| compound | symmetry | case | theory | result |
|---|---|---|---|---|
| rhombohedral barium titanate | R3m | +0.8% (11-20) biaxial strain | TPSS | energy relative to the unstrained cell 1.005 meV/atom; mean in-plane stress, positive in tension 2.144 GPa |
| Mg2HgZnSe4 | P-4m2 | - | BEEF-vdW | volume 27.5 Å³/atom |
| YPdAl2 | Cmcm | - | DFT (r2SCAN) | density of states within about 0.2 eV of the Fermi level 0.415 states/eV per atom |
| AgZn3InS5 | P1 | at 4 GPa | PBEsol+D3(BJ) | computed smallest direct gap 1.293 eV |
| TaWSe3S | Pm | +0.75% (001) biaxial strain | rVV10 | density of states within about 0.2 eV of the Fermi level 0.527 states/eV per atom; energy relative to the unstrained cell 1.510 meV/atom; mean in-plane stress, positive in tension 1.519 GPa |
| BaVPO6 | P312 | - | DFT (PBEsol) | mean electron effective mass 1.41 m_e |
| Ba5CaSr3Mg3 | Cmm2 | - | DFT (r2SCAN) | formation energy -0.02 eV/atom |
| SrNiZnAl2 | I4mm | - | PBEsol+SOC | computed band gap 0.00 eV |